Calculated properties

According to r2SCAN ΔSCF on r2SCAN+rVV10 geometries, hydroxylated monoclinic ZrO2(-111), with 4.5 bridging OH per nm² (remark: its lab check passed, but had no case like this) has a core-level O 1s binding energy (interior line, about 5 Å deep, from the vacuum level, calibrated to one measured line) of 534.66 eV.
At the r2SCAN ΔSCF on r2SCAN+rVV10 geometries level, a surface O atom (bonded to Si, and to Hf of the adsorbate; 0.4 Å below the adsorbate-free surface's top heavy atom) beside the adsorbed product of the step O-Hf(C5H5)(NMe2)2* + H2O → O-Hf(C5H5)(NMe2)(OH)* + HNMe2 (earlier: HfCp(NMe2)3 binds at O-H and loses NMe2 as HNMe2) on hydroxylated α-cristobalite SiO2(101) (single silanols, 4.9 OH/nm²) (adsorption density 0.61 nm⁻²) (remark: its lab check passed, but had no case like this; the product may have lower forms) shows a core-level O 1s binding energy (from the vacuum level of the adsorbate-free surface, calibrated to one measured line) of 536.61 eV, a core-level O 1s binding-energy shift (relative to the substrate's own line) of -1.37 eV, an initial-state part of the O 1s shift (relative to the substrate's own line) of -0.65 eV and a final-state (screening) part of the O 1s shift (relative to the substrate's own line) of -0.72 eV.
According to PBEsol ΔSCF on r2SCAN+rVV10 geometries, an O atom (in C9H17HfN2O3; bonded to 2 O) of the adsorbed product of the step O-Hf(C5H5)(NMe2)2* + O3 → O-Hf(NMe2)2(C5H5O3)* (earlier: HfCp(NMe2)3 binds at O-H and loses NMe2 as HNMe2) on hydroxylated (-111) surface of monoclinic HfO2 with 2.3 terminal and 2.3 bridging OH groups per nm² (adsorption density 0.76 nm⁻²) (remark: its lab check passed, but had no case like this; the product may have lower forms; less sure, as electrons probably drifted into a level that the hole pulls down) has a core-level O 1s binding energy (from the vacuum level of the adsorbate-free surface, calibrated to one measured line) of 539.56 eV and a core-level O 1s binding-energy shift (relative to the substrate's own line) of 4.21 eV.
At the HSE06 ΔSCF on r2SCAN+rVV10 geometries level, a surface O atom (bonded to H and 2 Zn; accepting an H bond from O, donating an H bond to S; 0.7 Å below the adsorbate-free surface's top heavy atom) beside reacted H2S (split into SH (on Zn) and H (on O)) on a-InGaZnO4 (6.9 OH/nm²) (adsorption density 0.86 nm⁻²) (remark: its lab check passed, but had no case like this; one small patch, and a learned potential made the glass; the surface is metastable, as it has a lower form; other products may be lower) shows a core-level O 1s binding energy (from the vacuum level of the adsorbate-free surface, calibrated to one measured line) of 536.23 eV and a core-level O 1s binding-energy shift (relative to the substrate's own line) of 1.70 eV.
According to PBEsol ΔSCF on r2SCAN+rVV10 geometries, a surface O atom (bonded to H, and to C of the adsorbate; 0.2 Å below the adsorbate-free surface's top heavy atom) beside reacted CF2 (turned into CH2F2O (with H2O from the slab, with no bond to the surface)) on a-Al2O3 (7.2 OH/nm²) (adsorption density 0.90 nm⁻²) (remark: its lab check passed, but had no case like this; one small patch, and a learned potential made the glass; the surface is metastable, as it has a lower form; other products may be lower) has a core-level O 1s binding energy (from the vacuum level of the adsorbate-free surface, calibrated to one measured line) of 540.45 eV and a core-level O 1s binding-energy shift (relative to the substrate's own line) of 4.41 eV.
According to HSE06 ΔSCF on r2SCAN+rVV10 geometries, a surface O atom (bonded to 3 Zn, and to Zn of the adsorbate; level with the adsorbate-free surface's top heavy atom) beside the adsorbed product of the step O-ZnEt* + O3 → O-Zn(CH2CH2-OOOH)* (earlier: ZnEt2 binds at O-H and loses Et as C2H6) on hydroxylated w-ZnO(0001) with a bridging OH coverage of 5.6 nm⁻² (adsorption density 0.92 nm⁻²) (remark: its lab check passed, but had no case like this; the slab has an unscreened polarization field; the slab's own field lowers the top's lines by roughly 0.2 eV against the substrate's; the product may have lower forms) has a core-level O 1s binding energy (from the vacuum level of the adsorbate-free surface, calibrated to one measured line) of 532.50 eV and a core-level O 1s binding-energy shift (relative to the substrate's own line) of -0.61 eV.
At the HSE06 ΔSCF on r2SCAN+rVV10 geometries level, an O atom (in C13H17HfO; bonded to C and Hf) of the adsorbed product of the step Si-H* + Hf(MeCp)2Me(OMe) → Si-Hf(MeCp)2(OMe)* + CH4 on silicon (100) surface in the 2×1 reconstruction with one hydrogen atom bonded to each dimer atom (adsorption density 0.85 nm⁻²) (remark: its lab check passed, but had no case like this; the product may have lower forms) shows a core-level O 1s binding energy (from the vacuum level of the adsorbate-free surface, calibrated to one measured line) of 536.11 eV.
At the PBEsol ΔSCF on r2SCAN geometries level, an added O atom (bonded to 5 Ti at 2.05 to 2.29 Å; 2.3 Å into the electrode from the electrode's outer plane) at interstitial O (2.3 Å into the electrode from the electrode's outer plane) in a stack of monoclinic HfO2(010) between TiN(001) electrodes with 3.7 more O per nm² (remark: atoms' shifts narrowly missed their lab check; one small model of the interface; includes a wider rearrangement of the stack; atoms move off their sites) shows a core-level O 1s binding energy (from the Fermi level, calibrated to one measured line) of 530.75 eV.
According to HSE06 ΔSCF on r2SCAN+rVV10 geometries, an O atom (in C5H7O2; bonded to C, and to Mg of the surface; accepting an H bond from O; one of 2 alike) of reacted acetylacetone (enol) (split into C5H7O2 (on Mg) and H (on O)) on clean (100) surface of MgO (adsorption density 0.71 nm⁻²) (remark: other products may be lower) has a core-level O 1s binding energy (from the vacuum level of the adsorbate-free surface, calibrated to one measured line) of 535.35 eV and a core-level O 1s binding-energy shift (relative to the substrate's own line) of 1.66 eV.
According to PBEsol ΔSCF on r2SCAN+rVV10 geometries, a surface O atom (bonded to 3 Ru, and to Ti of the adsorbate; 0.1 Å above the adsorbate-free surface's top heavy atom) beside intact adsorbed Ti(NMe2)4 on O(2×2)/Ru(0001) surface with hcp-site O at 1/4 ML coverage (adsorption density 0.99 nm⁻²) (remark: its lab check passed, but had no case like this) has a core-level O 1s binding energy (from the Fermi level, calibrated to one measured line) of 531.16 eV.
According to RPBE ΔSCF on r2SCAN+rVV10 geometries, an O atom (bonded to Ru) of intact adsorbed RuO4 on bare Ir(111) surface (adsorption density 0.98 nm⁻²) (remark: its lab check passed, but had no case like this; at best metastable, as a reacted form is lower) has a core-level O 1s binding energy (from the Fermi level, calibrated to one measured line) of 529.22 eV.
According to RPBE ΔSCF on r2SCAN+rVV10 geometries, an O atom (in CO; bonded to C; one of 2 alike) of reacted Mo(CO)6 (split into C4MoO4 (on Rh) and 2 × CO (on Rh)) on bare Rh(111) surface (adsorption density 1.01 nm⁻²) (remark: its lab check passed, but had no case like this; other products may be lower) has a core-level O 1s binding energy (from the Fermi level, calibrated to one measured line) of 530.29 eV.
According to PBEsol ΔSCF on r2SCAN+rVV10 geometries, an O atom (bonded to H and C, and to Ru of the surface) of intact adsorbed iPrOH on clean (110) surface of RuAl (adsorption density 1.00 nm⁻²) (remark: its lab check passed, but had no case like this) has a core-level O 1s binding energy (from the Fermi level, calibrated to one measured line) of 533.13 eV.
At the r2SCAN ΔSCF on r2SCAN+rVV10 geometries level, an O atom (in C5MoO5; bonded to C, and to Mo of the surface; O-C 1.18 Å, O-surface Mo 2.46 Å) of reacted Mo(CO)6 (split into C5MoO5 (on Mo and O) and CO (on Mo)) on Mo(110), with half a layer of O in threefold hollows (2×1) (coverage 0.89 per nm²) (remark: its lab check passed, but had no case like this; other products may be lower) shows a core-level O 1s binding energy (from the Fermi level, calibrated to one measured line) of 531.92 eV.
According to RPBE ΔSCF on r2SCAN+rVV10 geometries, a surface O atom (bonded to 3 Ti, and to Hf of the adsorbate; 0.1 Å above the adsorbate-free surface's top heavy atom) beside intact adsorbed Hf(OMe)4 on O/TiN(111) (1 ML in bulk-continuation N sites, 1/3 of the O present as OH) (adsorption density 1.08 nm⁻²) (remark: its lab check passed, but had no case like this; an idealized termination) has a core-level O 1s binding energy (from the Fermi level, calibrated to one measured line) of 530.80 eV.